Calculated properties

When rhombohedral ordered Mg0.25Hg0.5Zn0.25S in #160 is calculated with PET-OMat-S (machine-learned potential), the elastic tensor component C44 is 17.64 GPa, the νH is 0.338, the longitudinal sound speed in the polycrystalline material is 3.907 km s⁻¹, the S-wave velocity of the polycrystalline material is 1.932 km s⁻¹ and the Debye temperature from elastic wave velocities is 223.3 K.

When tetragonal ordered CaCd0.5Zn0.5Te2 in #82 is calculated with PET-OMAD-S (machine-learned potential), the elastic tensor component C44 is 10.62 GPa, the νH is 0.419, the longitudinal sound speed in the polycrystalline material is 3.034 km s⁻¹, the S-wave velocity of the polycrystalline material is 1.133 km s⁻¹ and the Debye temperature from elastic wave velocities is 115.4 K.

When ZrAuCuAl in F-43m is calculated with PBEsol, the elastic tensor component C44 is 43.97 GPa, the isotropically averaged Drude plasma energy is 5.134 eV, the ρ0λ averaged over transport directions is 13.31 10⁻¹⁶ Ω m², the νH is 0.409, the longitudinal sound speed in the polycrystalline material is 4.389 km s⁻¹ and the S-wave velocity of the polycrystalline material is 1.719 km s⁻¹.

We ran PET-MAD-S 1.6 (machine-learned potential) on trigonal InSrCsBr6 in #149 and found that its elastic tensor component C44 is 6.31 GPa, its νH is 0.363, its longitudinal sound speed in the polycrystalline material is 2.351 km s⁻¹, its S-wave velocity of the polycrystalline material is 1.091 km s⁻¹ and its Debye temperature from elastic wave velocities is 104.3 K.

We ran BLYP on cubic MoVNb2 in #225 and found that its elastic tensor component C44 is 18.12 GPa, its νH is 0.414, its longitudinal sound speed in the polycrystalline material is 5.248 km s⁻¹, its S-wave velocity of the polycrystalline material is 2.008 km s⁻¹ and its Debye temperature from elastic wave velocities is 263.5 K.

When rhombohedral Ga7P2AsSb4 in #160 is calculated with PBEsol, the elastic tensor component C44 is 31.80 GPa, the νH is 0.259, the Vickers hardness HV from an empirical formula is 5.171 GPa, the longitudinal sound speed in the polycrystalline material is 4.489 km s⁻¹, the S-wave velocity of the polycrystalline material is 2.559 km s⁻¹ and the Debye temperature from elastic wave velocities is 288.7 K.

We ran PET-OMAD-S (machine-learned potential) on tetragonal ordered GaP0.4As0.6 in #119 and found that its elastic tensor component C44 is 52.74 GPa, its νH is 0.257, its Vickers hardness HV from an empirical formula is 6.043 GPa, its longitudinal sound speed in the polycrystalline material is 5.009 km s⁻¹, its S-wave velocity of the polycrystalline material is 2.864 km s⁻¹ and its Debye temperature from elastic wave velocities is 340.1 K.

When cubic SnGaPd in #216 is calculated with PBEsol, the elastic tensor component C44 is 26.54 GPa, the νH is 0.388, the longitudinal sound speed in the polycrystalline material is 3.952 km s⁻¹, the S-wave velocity of the polycrystalline material is 1.693 km s⁻¹ and the Debye temperature from elastic wave velocities is 211.0 K.

When hexagonal PdPtZr2Si2 in #187 is calculated with PET-OMAD-S (machine-learned potential), the elastic tensor component C44 is 68.69 GPa, the νH is 0.344, the longitudinal sound speed in the polycrystalline material is 4.885 km s⁻¹, the S-wave velocity of the polycrystalline material is 2.381 km s⁻¹ and the Debye temperature from elastic wave velocities is 311.2 K.

We ran HSE06 on tetragonal SnMg3S4 in #123 and found that its elastic tensor component C44 is 37.65 GPa, its νH is 0.239, its longitudinal sound speed in the polycrystalline material is 6.116 km s⁻¹, its S-wave velocity of the polycrystalline material is 3.581 km s⁻¹ and its Debye temperature from elastic wave velocities is 438.4 K.

We ran LDA on tetragonal GaMnHf in #107 and found that its elastic tensor component C44 is 78.35 GPa, its νH is 0.319, its longitudinal sound speed in the polycrystalline material is 4.837 km s⁻¹, its S-wave velocity of the polycrystalline material is 2.496 km s⁻¹ and its Debye temperature from elastic wave velocities is 340.3 K.

When tetragonal Zn2AgMg in #119 is calculated with PET-OMat-S (machine-learned potential), the elastic tensor component C44 is 28.02 GPa, the νH is 0.351, the longitudinal sound speed in the polycrystalline material is 3.778 km s⁻¹, the S-wave velocity of the polycrystalline material is 1.811 km s⁻¹ and the Debye temperature from elastic wave velocities is 237.0 K.

We ran MACE-MPA-0 (machine-learned potential) on Sr2NiCu in R3m and found that its elastic tensor component C44 is 7.77 GPa, its νH is 0.286, its longitudinal sound speed in the polycrystalline material is 3.277 km s⁻¹, its S-wave velocity of the polycrystalline material is 1.793 km s⁻¹ and its Debye temperature from elastic wave velocities is 190.3 K.

We ran PET-MAD-S 1.6+D3(BJ) (machine-learned potential) on hexagonal ScHAt2 in #194 and found that its elastic tensor component C44 is 9.80 GPa and its νH is 0.254.

We ran PET-OMAD-S (machine-learned potential) on tetragonal AlPt2HfCa in #119 and found that its elastic tensor component C44 is 25.34 GPa and its νH is 0.394.

When SrAl2Po4 in I422 is calculated with PET-MAD-S 1.6 (machine-learned potential), the elastic tensor component C44 is 17.57 GPa, the νH is 0.265, the longitudinal sound speed in the polycrystalline material is 2.581 km s⁻¹, the S-wave velocity of the polycrystalline material is 1.459 km s⁻¹ and the Debye temperature from elastic wave velocities is 145.9 K.

We ran PET-OMAD-S (machine-learned potential) on rhombohedral BeHg4SeTe4 in #160 and found that its elastic tensor component C44 is 11.97 GPa, its νH is 0.365, its longitudinal sound speed in the polycrystalline material is 2.872 km s⁻¹, its S-wave velocity of the polycrystalline material is 1.325 km s⁻¹ and its Debye temperature from elastic wave velocities is 141.7 K.

When trigonal Al4In2N3As3 in #156 is calculated with PET-MAD-S 1.6 (machine-learned potential), the elastic tensor component C44 is 36.76 GPa, the νH is 0.316, the longitudinal sound speed in the polycrystalline material is 5.575 km s⁻¹, the S-wave velocity of the polycrystalline material is 2.890 km s⁻¹ and the Debye temperature from elastic wave velocities is 369.2 K.

We ran Stillinger-Weber (force field) on Hg4SSe3 in P3m1 and found that its elastic tensor component C44 is 18.03 GPa, its νH is 0.339, its longitudinal sound speed in the polycrystalline material is 3.178 km s⁻¹, its S-wave velocity of the polycrystalline material is 1.568 km s⁻¹ and its Debye temperature from elastic wave velocities is 174.0 K.

We ran MACE-MPA-0 (machine-learned potential) on hexagonal Ru4Mo3Ti in #187 and found that its elastic tensor component C44 is 32.48 GPa, its νH is 0.401, its longitudinal sound speed in the polycrystalline material is 5.287 km s⁻¹, its S-wave velocity of the polycrystalline material is 2.148 km s⁻¹ and its Debye temperature from elastic wave velocities is 295.4 K.

We ran PET-OMAD-S (machine-learned potential) on trigonal ordered Zr1.5Ti0.5VC3 in #156 and found that its elastic tensor component C44 is 189.4 GPa, its νH is 0.215, its longitudinal sound speed in the polycrystalline material is 8.704 km s⁻¹, its S-wave velocity of the polycrystalline material is 5.244 km s⁻¹ and its Debye temperature from elastic wave velocities is 780.2 K.

When tetragonal Ru3Zr2Hf in #123 is calculated with MACE-MPA-0 (machine-learned potential), the elastic tensor component C44 is 62.31 GPa, the νH is 0.323, the longitudinal sound speed in the polycrystalline material is 5.307 km s⁻¹, the S-wave velocity of the polycrystalline material is 2.716 km s⁻¹ and the Debye temperature from elastic wave velocities is 349.4 K.

We ran PET-MAD-S 1.6 (machine-learned potential) on trigonal Sb2AlAs3 in #164 and found that its elastic tensor component C44 is 48.20 GPa, its νH is 0.263, its longitudinal sound speed in the polycrystalline material is 4.464 km s⁻¹, its S-wave velocity of the polycrystalline material is 2.531 km s⁻¹ and its Debye temperature from elastic wave velocities is 297.1 K.

When chalcopyrite AlAgSe2 is calculated with PBEsol, the elastic tensor component C44 is 23.06 GPa, the νH is 0.366, the longitudinal sound speed in the polycrystalline material is 4.139 km s⁻¹, the S-wave velocity of the polycrystalline material is 1.903 km s⁻¹ and the Debye temperature from elastic wave velocities is 221.0 K.